LAK gives GaPdLi₂ (space group F4̄3m, cubic) (DFT-r2SCAN optimised crystal structure) a ρλ at constant λ of 8.18 ×10⁻¹⁶ Ω m².
optB88-vdW//rev-vdW-DF2 gives Cl atom transfer from adsorbed WOCl₃ to the Si-terminated (112) surface of tetragonal WSi₂, leaving WOCl₂* (remark: the same calculation in rev-vdW-DF2 missed its lab check; the surface itself rearranges) an intrinsic activation energy of the surface step, from the adsorbed reactant of 0.10 eV.
scalar-relativistic r2SCAN gives an isolated pair of neutral Na and Hf atoms (lowest electronic state found, classical scattering by the repulsive part of the potential, Na striking Hf at rest, by laboratory energy) (remark: not checked against measurements) a Sn(E = 113 eV) of 81.8 eV Å², a Sn(E = 339 eV) of 141 eV Å², a Sn(E = 1129 eV) of 244 eV Å² and a Sn(E = 3386 eV) of 367 eV Å².
optB88-vdW//rev-vdW-DF2 gives CH₃NCH₂* dissociation to CH₂NCH₂* + H* at the (111) surface of copper (remark: the same calculation in rev-vdW-DF2 missed its lab check) an intrinsic activation energy of the surface step, from the adsorbed reactant of 1.25 eV and a saddle-point energy with respect to the gaseous reactant of 0.42 eV.